Computed values

Task: estimate the ωB97X-D3(BJ) result for the transition state of the gas-phase reaction Ti(N(CH3)2)4 + SiH(NH2)3 → TiH(N(CH3)2)3 + Si(NH2)3(N(CH3)2) (singlet path; second reactant: a molecular model of a hydride on nitride; surface modeled: silicon nitride).
Answer: d(Si–N) of the forming bond 2.36 Å and Si–N Mayer bond order (forming bond) 0.26

Task: estimate the B3LYP-D4/C-PCM result for the transition state in the aqueous cleavage of the Si-N bond of Si(CH2SiH3)(OH)2-NHSiH3 (a cluster model of SiCN) by water (3 further explicit waters, in pure water, direct path with no adduct; at this point: Si-O forms, Si-N breaks and 3 H transfers).
Answer: length of the Si–N bond to the leaving group 2.463 Å, magnitude of the imaginary frequency ν‡ 163 1/cm, incipient Si–O bond length 1.883 Å and entering group–reaction centre–leaving group angle 171 degrees